formula; space group; system; theory; result
Sr2CaSe3; P-3m1; constrained to the Sr2CaS3 lattice; SCAN; calculated direct band gap 3.042 eV
CrNi2; Cmcm; on the lattice of WNi2; r2SCAN meta-GGA; DOS near E_F (about ±0.2 eV) 0.905 states/eV per atom
Y2NBr3; C2/m; -; PET-OMAD-S (machine-learned potential); Debye temperature Θ_D from the average sound velocity 170.0 K
Cu2ZnBr4; P-42m; pressurized to 1.5 GPa; GFN1-xTB (tight binding); calculated direct band gap 2.781 eV